We ran r2SCAN meta-GGA on the (112) surface plane of RhSn4 intermetallic in I4_1/acd, No. 142 and found that its vacuum work function is 4.2 eV.
We ran r²SCAN+U on Cu3VO4 (copper vanadium oxide) in I-42m, No. 121 and found that its crystal density is 5.40 g cm⁻³ and its decomposition energy (negative if stable) is 7 meV/atom.